DFT results

KCu3S2 (C2/m) by DFT-r2SCAN => hole mass (along b) 0.32 m_e, hole mass (at 24° from the normal to the ab plane) 3.8 m_e, hole mass (along [10−1]) 11 m_e
SrAg2TeSe (P3m1) by r²SCAN+rVV10 => hole mass (in the ab plane) 0.44 m_e, hole mass (along c) 1.2 m_e
PbSeO4 (I41/a) by DFT-r2SCAN => hole mass (in the ab plane) 1.2 m_e, hole mass (along c) 3.0 m_e
Zn2Sn2AsP3 (C2) by DFT-r2SCAN => hole mass (at 19° from a) 0.27 m_e, hole mass (along b) 0.42 m_e, hole mass (at 19° from the normal to the ab plane) 0.78 m_e
Na3B3O5(OH)2 (Pnma) by DFT-r2SCAN => hole mass (along a) 4.7 m_e, hole mass (along c) 14 m_e
Na3InCl6 (P-31c) by r²SCAN+rVV10 => hole mass (in the ab plane) 11 m_e, hole mass (along c) 20 m_e
KMnCl3·2H2O (P-1) by r²SCAN+U => hole mass (at 5° from [1−10]) 4.2 m_e, hole mass (at 15° from [111]) 23 m_e, hole mass (at 6° from [01−1]) 46 m_e
C20H14BN (P2_1) by r²SCAN+rVV10 => hole mass (along b) 5.7 m_e, hole mass (at 15° from the normal to the bc plane) 6.8 m_e, hole mass (at 15° from c) 14 m_e
Rb3TmNb2O8 (P-3m1) by DFT-r2SCAN => hole mass (in the ab plane) 3.8 m_e, hole mass (along c) 3.7 m_e
K4CdZnGe2 (C2/m) by DFT-r2SCAN => hole mass (along b) 0.72 m_e, hole mass (at 2° from the normal to the ab plane) 0.85 m_e, hole mass (at 2° from a) 2.5 m_e
TlSr2NbO6 (P2_1/c) by DFT-r2SCAN => hole mass (at 2° from a) 1.7 m_e, hole mass (along b) 1.8 m_e, hole mass (at 2° from the normal to the ab plane) 3.5 m_e
K2Cu2TeO6 (C2/m) by DFT-r2SCAN => hole mass (along a) 2.5 m_e, hole mass (along b) 14 m_e
BiScO4 (P2/c) by DFT-r2SCAN => hole mass (at 29° from a) 2.0 m_e, hole mass (along b) 3.6 m_e, hole mass (at 29° from the normal to the ab plane) 5.1 m_e
Rb2KDyF6 (P2_1/c) by DFT-r2SCAN => hole mass (along b) 30 m_e
Ca2YRuO6 (P2_1/c) by DFT-r2SCAN => hole mass (at 14° from the normal to the ab plane) 2.8 m_e, hole mass (along b) 4.7 m_e, hole mass (at 14° from a) 6.5 m_e
Ba5Sb2O9(O2) (C2/c) by DFT-r2SCAN => hole mass (along b) 3.1 m_e, hole mass (along a) 4.2 m_e